LC-ωPBE-D3(BJ)/SMD//B3LYP-D4 gives the aqueous cleavage of the Ge-O bond of Ge(GeH3)3-OH (a cluster model of germanium) by F⁻ (3 additional explicit water molecules, 1 M etchant, associative mechanism) (remark: this method missed its lab check; the change with temperature is unreliable; rough, as its top isn't a saddle) a log10 of the Eyring rate per bond in s⁻¹ (80 °C, 1 mol/L of etchant) of -1.0.

r²SCAN on HSE06 geometries predicts that a Ti–Al defect pair (TiHf–AlHf) in ordered Hf0.5Zr0.5O2 [Pc, #7] (polar orthorhombic phase, Hf and Zr in alternate (001) planes, charge -2, spin 1/2, about C1 symmetry, nucleus: Zr with 7 O at 2.05 to 2.24 Å, 3.39 Å from the atom with the most spin) (remark: not checked against measurements) has a quadrupole coupling eQVzz/h of ⁹¹Zr of 15.3 MHz.